Simulation summary

At the r²SCAN level, an O atom (bonded to 3 In and 1 Zn; 3.67 Å from the defect) at interstitial H (charge +1; as a hydroxyl; nearest metals In at 2.6 Å, In at 2.7 Å, In at 2.8 Å, Ga at 2.8 Å and Zn at 2.9 Å) in a-InGaZnO4 cooled at a rate of 270 × 10¹² K/s (remark: such values missed their lab check; a learned potential made the glass; includes a lasting rearrangement of the glass) shows an electric quadrupole coupling constant C_Q of the O-17 nucleus of 1.51 MHz and an asymmetry parameter η of the electric field gradient tensor of 0.40.